Compound	System	Method	Remark	O Bader charge (one atom, 2.8 Å from the defect center) [e]	Si Bader charge (one atom, 2.9 Å from the defect center) [e]	O Bader charge (one atom, 3.1 Å from the defect center) [e]	O Bader charge (one atom, 3.2 Å from the defect center) [e]	O Bader charge (one atom, 3.3 Å from the defect center) [e]	O Bader charge (one atom, 3.4 Å from the defect center) [e]
low quartz (silica)	missing O atom adjacent to a missing O atom, q = 0	r²SCAN	the vacancy's electrons may be shared out unevenly	-1.62	2.42	-1.62	-1.62	-1.62	-1.62